Calculated properties

freestanding HfO<sub>2</sub> membrane with (100) faces and 5 cation layers, derived from the polar oIII polymorph (Pca2_1), polar axis c, bare by HSE06 on r²SCAN+rVV10 geometries (remark: not checked against measurements; the k-mesh can miss a band edge) => mean electron affinity χ of the two faces, referenced to the bulk conduction band minimum 2.62 eV
unsupported 6-cation-layer Hf<sub>0.5</sub>Zr<sub>0.5</sub>O<sub>2</sub> (110) slab cleaved from the tetragonal P42/nmc phase, indexed on a 3.6 × 3.6 × 5.2 Å cell, Hf and Zr in alternate planes, with 2 H2O taken up on each face per 26 Å² cell by HSE06 on r²SCAN+rVV10 geometries (remark: not checked against measurements; it may have no barrier to the lower form; sensitive to the arrangement of H; only metastable; the k-mesh can miss a band edge) => mean electron affinity χ of the two faces, referenced to the bulk conduction band minimum 0.81 eV
freestanding ZrO<sub>2</sub> membrane with (101) faces and 8 cation layers, derived from the polar oIII polymorph (Pca2_1), polar axis c, at +3% biaxial strain, bare by one-shot HSE06 on r²SCAN+rVV10 orbitals and geometries (remark: not checked against measurements; it may have no barrier to the lower form; only metastable; the k-mesh can miss a band edge) => bulk-referenced electron affinity (positive polarization face) 1.10 eV, E<sub>vac</sub> − E<sub>CBM</sub>(bulk) at the negative polar face 1.99 eV
freestanding (10-10)-oriented film of wurtzite GaN (P63mc, 6 cation layers thick), at +2% biaxial strain, bare by r²SCAN+rVV10 (remark: not checked against measurements; the k-mesh can miss a band edge) => mean electron affinity χ of the two faces, referenced to the bulk conduction band minimum 4.00 eV
freestanding (0001)-oriented film of wurtzite ZnO (P63mc, 3 cation layers thick), 2×2 cell, with 2 × (OH⁻ added on the positive face and H⁺ added on the negative face) per 36 Å² cell by HSE06 on r²SCAN+rVV10 geometries (remark: not checked against measurements; sensitive to the arrangement of H; the k-mesh can miss a band edge) => bulk-referenced electron affinity (positive polarization face) 2.39 eV, E<sub>vac</sub> − E<sub>CBM</sub>(bulk) at the negative polar face 3.34 eV
unsupported (001) thin film of I41/amd anatase TiO<sub>2</sub> with a thickness of 3 metal-atom layers, bare by one-shot HSE06 on r²SCAN+rVV10 orbitals and geometries (remark: not checked against measurements; one-shot gaps come out too wide in this compound; the k-mesh can miss a band edge) => E<sub>ea</sub> averaged over the two sides 3.42 eV, calculated VBM–CBM gap (counting any surface states) 4.10 eV
unsupported (01-12) slab of corundum-type α-Ga<sub>2</sub>O<sub>3</sub> (space group R-3c) containing 7 cation layers, indexed on a 5.0 × 5.0 × 13.4 Å cell, bare by one-shot HSE06 on r²SCAN+rVV10 orbitals and geometries (remark: not checked against measurements; the k-mesh can miss a band edge) => electron affinity (EA) from the bulk conduction band minimum, higher-vacuum-level face 4.83 eV, electron affinity (EA) based on the bulk conduction band edge, on the side where the vacuum level is lower 3.51 eV